Computed values

When PdAu6In (Fmmm) is calculated with LDA, the density of states within about 0.4 eV of the Fermi level is 0.330 states/eV per atom. We ran GGA-PBEsol on the point defect Ti_Sc (site 1 of 3) in Sc3In3AlN7 (R3m, rhombohedral) (1 in every 9 substituted) and found that its substitution energy is 0.7 eV. When the neutral point defect Ba_i in barium iron tantalate (P4/mmm, tetragonal) (30-atom supercell, elemental reference states) is calculated with LDA (remark: not the ground state; doubtful: it includes the strain energy of another functional's geometry), the formation energy is 6.4 eV. When Al substituting for Co in CoPtO4 (I41md) (1 in 4) is calculated with HSE, the density of states within about 0.4 eV of the Fermi level is 0.116 states/eV per atom, the spin polarisation near the Fermi level is -93.54 %, the net spin moment of the cell is 4 μB and the largest spin moment on one atom is 0.357 μB.